GaHfCl5 (C2/c); r2SCAN+rVV10 shifted to the HSE06 gap; optical absorption edge at 1 μm⁻¹ (direct transitions only): 3.71 eV; calculated E_onset − E_g: 0.14 eV; optical absorption edge at 10 μm⁻¹ (direct transitions only): 3.88 eV; 589 nm absorption coefficient due to k-conserving transitions: 0.00 per μm; ideal solar conversion efficiency of a 0.5 micron thick PV cell without phonon-assisted absorption: 0.5 %
SrGa₂Cl₈ (P2/c); r2SCAN+rVV10 shifted to the HSE06 gap; optical absorption edge at 1 μm⁻¹ (direct transitions only): 5.80 eV; calculated E_onset − E_g: 0.10 eV; optical absorption edge at 10 μm⁻¹ (direct transitions only): 6.48 eV; 589 nm absorption coefficient due to k-conserving transitions: 0.00 per μm; ideal solar conversion efficiency of a 0.5 micron thick PV cell without phonon-assisted absorption: 0.0 %
BiAlO₃ (C2/c); r2SCAN shifted to the HSE06 gap + SOC; optical absorption edge at 1 μm⁻¹ (direct transitions only): 3.10 eV; calculated E_onset − E_g: 0.08 eV; optical absorption edge at 10 μm⁻¹ (direct transitions only): 3.92 eV; 589 nm absorption coefficient due to k-conserving transitions: 0.00 per μm; ideal solar conversion efficiency of a 0.5 micron thick PV cell without phonon-assisted absorption: 3.3 %
Sr₂₂Nb₁₀O₄₇ (P1); r2SCAN shifted to the HSE06 gap; optical absorption edge at 1 μm⁻¹ (direct transitions only): 5.13 eV; calculated E_onset − E_g: 0.99 eV; optical absorption edge at 10 μm⁻¹ (direct transitions only): 5.52 eV; 589 nm absorption coefficient due to k-conserving transitions: 0.00 per μm; ideal solar conversion efficiency of a 0.5 micron thick PV cell without phonon-assisted absorption: 0.0 %
Na₃UCl₇ (P1); r2SCAN+U shifted to the HSE06 gap; optical absorption edge at 1 μm⁻¹ (direct transitions only): 3.76 eV; calculated E_onset − E_g: 0.55 eV; optical absorption edge at 10 μm⁻¹ (direct transitions only): 5.13 eV; 589 nm absorption coefficient due to k-conserving transitions: 0.00 per μm; ideal solar conversion efficiency of a 0.5 micron thick PV cell without phonon-assisted absorption: 0.9 %
EuB₁₂H₁₂ (P31c); r2SCAN shifted to the HSE06 gap; optical absorption edge at 1 μm⁻¹ (direct transitions only): 4.66 eV; calculated E_onset − E_g: 0.00 eV; optical absorption edge at 10 μm⁻¹ (direct transitions only): 4.70 eV; 589 nm absorption coefficient due to k-conserving transitions: 0.00 per μm; ideal solar conversion efficiency of a 0.5 micron thick PV cell without phonon-assisted absorption: 0.0 %
AlAsO₃ (R3̄); r2SCAN+rVV10 shifted to the HSE06 gap; optical absorption edge at 1 μm⁻¹ (direct transitions only): 5.70 eV; calculated E_onset − E_g: 0.59 eV; optical absorption edge at 10 μm⁻¹ (direct transitions only): 5.73 eV; 589 nm absorption coefficient due to k-conserving transitions: 0.00 per μm; ideal solar conversion efficiency of a 0.5 micron thick PV cell without phonon-assisted absorption: 0.0 %
RbH2Cl (Pmmn); r2SCAN+rVV10 shifted to the HSE06 gap; optical absorption edge at 1 μm⁻¹ (direct transitions only): 6.92 eV; calculated E_onset − E_g: 0.08 eV; optical absorption edge at 10 μm⁻¹ (direct transitions only): 7.08 eV; 589 nm absorption coefficient due to k-conserving transitions: 0.00 per μm; ideal solar conversion efficiency of a 0.5 micron thick PV cell without phonon-assisted absorption: 0.0 %
B₅H₉ (I4mm); r2SCAN+rVV10 shifted to the HSE06 gap; optical absorption edge at 1 μm⁻¹ (direct transitions only): 7.00 eV; calculated E_onset − E_g: 0.29 eV; optical absorption edge at 10 μm⁻¹ (direct transitions only): 7.29 eV; 589 nm absorption coefficient due to k-conserving transitions: 0.00 per μm; ideal solar conversion efficiency of a 0.5 micron thick PV cell without phonon-assisted absorption: 0.0 %
Cs₄(SH)₂Se (I4/mmm); r2SCAN+rVV10 shifted to the HSE06 gap; optical absorption edge at 1 μm⁻¹ (direct transitions only): 3.13 eV; calculated E_onset − E_g: 0.24 eV; optical absorption edge at 10 μm⁻¹ (direct transitions only): 3.38 eV; 589 nm absorption coefficient due to k-conserving transitions: 0.00 per μm; ideal solar conversion efficiency of a 0.5 micron thick PV cell without phonon-assisted absorption: 2.9 %
Ba₂VF₈ (C2/m); r2SCAN+U shifted to the HSE06 gap; optical absorption edge at 1 μm⁻¹ (direct transitions only): 5.56 eV; calculated E_onset − E_g: 2.30 eV; optical absorption edge at 10 μm⁻¹ (direct transitions only): 6.23 eV; 589 nm absorption coefficient due to k-conserving transitions: 0.00 per μm; ideal solar conversion efficiency of a 0.5 micron thick PV cell without phonon-assisted absorption: 0.1 %
C₁₃H₉CdN₅S₅ (P1̄); r2SCAN+rVV10 shifted to the HSE06 gap; optical absorption edge at 1 μm⁻¹ (direct transitions only): 3.26 eV; calculated E_onset − E_g: 0.01 eV; optical absorption edge at 10 μm⁻¹ (direct transitions only): 4.07 eV; 589 nm absorption coefficient due to k-conserving transitions: 0.00 per μm; ideal solar conversion efficiency of a 0.5 micron thick PV cell without phonon-assisted absorption: 2.3 %
Ba₂InV₃O₁₁ (P2₁/c); r2SCAN shifted to the HSE06 gap; optical absorption edge at 1 μm⁻¹ (direct transitions only): 4.71 eV; calculated E_onset − E_g: 0.07 eV; optical absorption edge at 10 μm⁻¹ (direct transitions only): 5.04 eV; 589 nm absorption coefficient due to k-conserving transitions: 0.00 per μm; ideal solar conversion efficiency of a 0.5 micron thick PV cell without phonon-assisted absorption: 0.0 %
Ba₂CdS₃ (Pnma); r2SCAN+rVV10 shifted to the HSE06 gap; optical absorption edge at 1 μm⁻¹ (direct transitions only): 3.35 eV; calculated E_onset − E_g: 0.19 eV; optical absorption edge at 10 μm⁻¹ (direct transitions only): 3.95 eV; 589 nm absorption coefficient due to k-conserving transitions: 0.00 per μm; ideal solar conversion efficiency of a 0.5 micron thick PV cell without phonon-assisted absorption: 1.9 %
Al(SeH)Se (Pm); r2SCAN+rVV10 shifted to the HSE06 gap; optical absorption edge at 1 μm⁻¹ (direct transitions only): 4.04 eV; calculated E_onset − E_g: 0.24 eV; optical absorption edge at 10 μm⁻¹ (direct transitions only): 4.47 eV; 589 nm absorption coefficient due to k-conserving transitions: 0.00 per μm; ideal solar conversion efficiency of a 0.5 micron thick PV cell without phonon-assisted absorption: 0.0 %
Mg2(PO4)(OH) (Pnma); r2SCAN shifted to the HSE06 gap; optical absorption edge at 1 μm⁻¹ (direct transitions only): 7.52 eV; calculated E_onset − E_g: 0.50 eV; optical absorption edge at 10 μm⁻¹ (direct transitions only): 8.53 eV; 589 nm absorption coefficient due to k-conserving transitions: 0.00 per μm; ideal solar conversion efficiency of a 0.5 micron thick PV cell without phonon-assisted absorption: 0.0 %